TPSS run on PbSe (space group P63mc) (remark: doubtful: it includes the strain energy of another functional's geometry) finished: E_f = -0.34 eV per atom; vs measured: PbSe (clausthalite, Fm-3m): formation enthalpy = -24.6 kcal/mol
SevenNet-0 (machine-learned potential) run on monoclinic Rb2ThPbSeS3 (space group Pm) finished: E_f = -1.38 eV per atom
HSE06 run on monoclinic MgRuO4F (space group C2/m) finished: E_f = -1.46 eV per atom
LDA run on tetragonal Mg2Y6Ga3Si (space group I4mm) finished: E_f = -0.47 eV per atom
PBEsol run on trigonal TiPdB (space group P-3m1) finished: E_f = -0.76 eV per atom
r²SCAN run on hexagonal GeHgSeTe (space group P-6m2) (remark: doubtful: it includes the strain energy of another functional's geometry) finished: E_f = 0.02 eV per atom
LDA run on trigonal TaV3S4Se4 (space group P3m1) (remark: doubtful: it includes the strain energy of another functional's geometry) finished: E_f = -0.84 eV per atom
optB88-vdW run on monoclinic AlInS2Se (space group Cc) finished: E_f = -0.91 eV per atom
SevenNet-l3i5+D3(BJ) (machine-learned potential) run on monoclinic CsRbBi2F8 (space group C2) finished: E_f = -2.67 eV per atom
LDA run on cubic MnNiPtAl (space group F-43m) finished: E_f = -0.49 eV per atom
vdW-DF3-opt2 run on monoclinic Sr2IrCd (space group Cm) finished: E_f = -0.16 eV per atom
r²SCAN run on orthorhombic WRuAg2 (space group Ama2) finished: E_f = 0.58 eV per atom
r²SCAN run on hexagonal La2CuSi3 (space group P-6m2) finished: E_f = -0.72 eV per atom
HSE06 run on MgNb2B6 (space group P6/mmm) finished: E_f = -0.65 eV per atom
PET-MAD-S 1.6 (machine-learned potential) run on SrCd2Bi2 (space group P-3m1) finished: E_f = -0.51 eV per atom
PBEsol run on LiBa2CuP2 (space group P-6m2) finished: E_f = -0.84 eV per atom
LDA run on tetragonal Sc3Zn2Ga (space group P4/mmm) (remark: doubtful: it includes the strain energy of another functional's geometry) finished: E_f = -0.48 eV per atom
PBEsol+D3(BJ) run on SrCaMgSe3 (space group C2/c) finished: E_f = -1.90 eV per atom
HSE06 run on V10CoNi (space group C2/m) finished: E_f = -0.03 eV per atom
LDA run on B3GaSb4 (space group P3m1) finished: E_f = 0.38 eV per atom
LDA run on triclinic Ga4Te3Se3 (space group P1) finished: E_f = -0.39 eV per atom
HSE06 run on tetragonal MgNbSb (space group P4/nmm) finished: E_f = -0.39 eV per atom
HSE06 run on trigonal TaNb3Ti2C3 (space group P3m1) (remark: doubtful: it includes the strain energy of another functional's geometry) finished: E_f = -0.69 eV per atom
BLYP run on NbAu (space group Cmme) finished: E_f = -0.10 eV per atom
PET-OMat-S (machine-learned potential) run on orthorhombic InGa3PAs3 (space group Pmm2) finished: E_f = -0.30 eV per atom
LDA run on Zr6Al2P (space group P-62m) (remark: doubtful: it includes the strain energy of another functional's geometry) finished: E_f = -0.64 eV per atom
HSE06 run on rhombohedral RbIrF6 (space group R-3m) finished: E_f = -2.03 eV per atom
RPA@r²SCAN run on tetragonal Sc2NiAg (space group P4/mmm) finished: E_f = -0.36 eV per atom
r²SCAN+D4 run on triclinic Al3Ga5C2O8 (space group P1) (remark: doubtful: it includes the strain energy of another functional's geometry) finished: E_f = -1.92 eV per atom
HSE06 run on Cd4MgBeSe5Te (space group Cm) finished: E_f = -0.80 eV per atom
HSE06+D3(BJ) run on triclinic CoZnI3Br (space group P1) finished: E_f = -0.98 eV per atom
WC run on monoclinic LaY3Pd4O10 (space group Pm) (remark: doubtful: it includes the strain energy of another functional's geometry) finished: E_f = -2.24 eV per atom